When Sc-substituted NiAl(100) (Al-terminated, one Al → Sc, site depth 2.9 Å) is calculated with RPBE on rescaled rev-vdW-DF2 geometries (remark: the same calculation in rev-vdW-DF2 missed its lab check on pure metals), the solute segregation energy (zero at the corresponding site 5.7 Å deep, negative where this site is more stable) is -0.25 eV. When Na occupying an interstitial site at the IDB* polarity inversion boundary parallel to (10-10) in hexagonal In1 N1 (space group P6_3mc) (defect charge of +1) is calculated with PBEsol on r2SCAN geometries (remark: not checked against measurements), the ΔE_seg, most favourable site in the fault, negative values favouring segregation is -0.651 eV. When Sb substituting for Ti at the unstable stacking fault for 1/3[-12-10] slip on (10-10) in hexagonal Ti (space group P6_3/mmc) is calculated with RPBE on r2SCAN geometries (remark: not checked against measurements), the segregation energy at the site closest to the fault plane (negative = bound) is 0.064 eV and the E_seg at the most stable site near the fault, negative for binding is -0.314 eV. We ran PBEsol on rescaled r2SCAN geometries (VASP) on interstitial hydrogen at a coherent (111) twin boundary in cubic In1 P1 (space group F-43m) (rotation-type twin, total supercell charge +1) (remark: not checked against measurements; a relaxation didn't converge; uncertain by about 0.005 eV from the potential step across the fault) and found that its minimum segregation energy over sites in the planar fault, for the side of the polar fault on which the defect has the lower energy, negative if bound to the fault is -0.017 eV and its dopant segregation energy at the most favorable site near the fault, taken from the side of the polar fault with the lower dopant energy, negative values meaning segregation is favored is -0.033 eV. We ran rev-vdW-DF2 on Ni-terminated δ-Ni2Si(100) with Zr substituted for one Ni atom 0.7 Å below the surface (b < a < c setting) (remark: this method missed its lab check on pure metals; reference state: a whole plane shifted sideways, so it may depend on the slab's size) and found that its solute segregation energy (zero at the corresponding site 3.8 Å deep, negative where this site is more stable) is -0.58 eV. We ran PBEsol on rescaled r2SCAN geometries (VASP) on the Ag vacancy at the (111) coherent twin boundary in cubic Ag (space group Fm-3m) (remark: not checked against measurements) and found that its segregation energy at the site closest to the fault plane (negative = bound) is 0.001 eV. When substitutional P on the S site at the (111) intrinsic stacking fault in cubic S1 Zn1 (space group F-43m) (defect charge of -1) is calculated with HSE06 on r2SCAN geometries (remark: not checked against measurements), the dopant segregation energy at the site closest to the fault plane, taken from the side of the polar fault with the lower dopant energy, negative values meaning segregation is favored is 0.024 eV and the dopant segregation energy at the most favorable site near the fault, taken from the side of the polar fault with the lower dopant energy, negative values meaning segregation is favored is 0.000 eV. We ran r2SCAN (VASP) on Sb solute atom at an B lattice site, coherent TB on (111), in cubic As1 B1 (space group F-43m) (rotation-type twin, total supercell charge 0) (remark: not checked against measurements) and found that its segregation energy at the site closest to the fault plane (negative = bound) is -0.009 eV, its E_seg at the most stable site near the fault, negative for binding is -0.389 eV and its change in the fault energy per 1% of sites (of the B sites, estimated for a dilute random solution) is -1.3 mJ/m².